PBEsol gives YFeAl2 [Cmcm] a volume per atom of 17 A^3/atom.
PET-MAD-S 1.6 (machine-learned potential) predicts that GeSi5C5Sn [P3m1] (+0.8% biaxial strain in the (0001) plane) has an E(ε) − E(0) of 1.726 meV/atom and a mean in-plane stress σ∥ (positive = tensile) of 2.724 GPa.
LDA gives rhombohedral Sb₂Se₂Te [R3̄m] (uniaxial [112̄0] strain of -3%, laterally clamped) (remark: without LO-TO splitting) a highest phonon wavenumber at q = 0 (without LO–TO splitting) of 198 cm⁻¹.
PBEsol predicts that orthorhombic Ga₅AlN₆ [C222] has a longitudinal sound speed in the polycrystalline material of 7.673 km/s, a vt (polycrystal) of 4.353 km/s and a θD^el of 643.6 K.